r²SCAN run on hexagonal AlZr4N3 (P6_3/mmc, hexagonal) finished: average interband ε₂ between 800 and 2500 nm = 45